Calculated properties

Calculations on an O atom (bonded to 2 Ga and 1 Zn; 3.61 Å from the defect) at interstitial H (charge -1; as H on metal; nearest metals Zn at 1.6 Å, In at 2.3 Å, In at 2.6 Å, Ga at 3.4 Å and In at 3.6 Å) in amorphous In-Ga-Zn-O (In:Ga:Zn = 2:2:1) with HSE06 on r²SCAN geometries (remark: such values missed their lab check; a learned potential made the glass; usually not the lowest form at this charge) yield a ¹⁷O C_Q of 5.18 MHz.

With rev-vdW-DF2, we obtain for Al(N(CH3)2)2 adsorbed on Al-terminated θ-CuAl2(001) precovered with 13.7 O per nm² (1.46 nm² cell) (remark: this method missed its lab check on clean surfaces; the surface itself rearranges; the layer rearranges into a higher form than its reference, and a lower one may exist; the layer has a lower arrangement that the search missed; may include a further rebuilding of the surface) a reaction energy to form it from solid aluminum and gaseous CH<sub>4</sub>, NH<sub>3</sub> and H<sub>2</sub> of -0.43 eV and a coverage-induced change in adsorption energy from the clean surface (positive if weaker) of -1.92 eV.

With PBE0-D3(BJ), we obtain for the gas-phase reaction ScCp2I → ScCp2 + I (remark: not checked against measurements) a bond dissociation energy at 298 K (as an enthalpy) of 347.0 kJ/mol and a reaction entropy at 298 K and 1 bar of 138 J/(mol K).

With r²SCAN+rVV10, we obtain for CF(ads) on surface-fluorinated monoclinic-phase HfO<sub>2</sub>(-111) with 18.3 F per 100 Å² (non-dissociative adsorption, θ = 0.76 nm⁻²) (remark: not checked against measurements; the surface is metastable, as it has a lower form; at best metastable, as a reacted form is lower in r2SCAN+rVV10; a bond of the surface opens) an electronic adsorption energy ΔE<sub>ads</sub>, exothermic negative of -1.24 eV.